Calculated properties

1. PuI3 [Cmcm], sheet, 2 layers: rVV10 (remark: doubtful) electronic DOS in a window of about ±0.2 eV centered on the Fermi energy 1.373 states/eV per atom, degree of spin polarisation around EF 100 %
2. orthorhombic TaNb2W2Mo [Amm2], (010) facet, 9.0 Å thin film: r²SCAN electronic DOS in a window of about ±0.2 eV centered on the Fermi energy 0.821 states/eV per atom
3. tetragonal Nb2Ru3Al [P4/mmm], (110) facet, 4.4 Å thin film: r²SCAN electronic DOS in a window of about ±0.2 eV centered on the Fermi energy 0.775 states/eV per atom
4. tetragonal AuCu2Zn [I-4m2], (100) facet, 3.8 Å thin film: optB88-vdW electronic DOS in a window of about ±0.2 eV centered on the Fermi energy 0.348 states/eV per atom
5. tetragonal PtNi3 [I4/mmm], (100) facet, 3.6 Å thin film: optB88-vdW electronic DOS in a window of about ±0.2 eV centered on the Fermi energy 1.719 states/eV per atom, degree of spin polarisation around EF -68.11 %, largest local magnetic moment (spin contribution) 0.778 μB
6. CaMg2Cu2, (010) slab, thickness: approx. 9 Å, indexing: ordered cell, substitution: Cd for outermost Mg: r²SCAN (remark: doubtful) electronic DOS in a window of about ±0.2 eV centered on the Fermi energy 0.494 states/eV per atom
7. monoclinic CoNi5 [P2/m], (001) facet, 6.0 Å thin film: vdW-DF-cx electronic DOS in a window of about ±0.2 eV centered on the Fermi energy 1.523 states/eV per atom, degree of spin polarisation around EF -79.75 %, largest local magnetic moment (spin contribution) 1.742 μB
8. tetragonal Ti4MoIr3 [I4/mmm], (100) facet, 4.4 Å thin film: HSE electronic DOS in a window of about ±0.2 eV centered on the Fermi energy 0.501 states/eV per atom
9. hexagonal Al2PAs [P-6m2]: r²SCAN electronic DOS in a window of about ±0.2 eV centered on the Fermi energy 0.188 states/eV per atom, mean Fermi speed 5.506 10⁵ m/s
10. rhombohedral Ta3V3Rh2 [R32]: HSE electronic DOS in a window of about ±0.2 eV centered on the Fermi energy 0.379 states/eV per atom
11. VPd6Cu5 [Cmmm], (010) surface, 5.8 Å film: HSE electronic DOS in a window of about ±0.2 eV centered on the Fermi energy 0.402 states/eV per atom
12. orthorhombic Y2PdAuAl4 [Amm2], (010) facet, 6.5 Å thin film: SCAN+rVV10 electronic DOS in a window of about ±0.2 eV centered on the Fermi energy 0.655 states/eV per atom